First-principles data

Q: What does r2SCAN+rVV10 give for monoclinic CrAs$_{3}$Se$_{6}$S$_{2}$ [C2/m]?
A: The mean distance between the arsenic site and the 6 closest atoms is 2.554 Å.

Task: estimate the r2SCAN result for Ca2LaAsO6 [P21/c].
Answer: mean distance between the arsenic site and the 6 closest atoms 1.859 Å